DFT results

## carbon dioxide [P3121, trigonal], at 4 gigapascals
DFT (LDA) results
remark: doubtful: it includes the strain energy of another functional's geometry
enthalpy relative to the P41212 structure: 63.97 meV/atom